r2SCAN run on Gd0.25Er0.75VO4 in I41/amd, random alloy finished: average sphere-integrated spin moment magnitude per Gd atom without Er 4f moments = 6.87 μ_B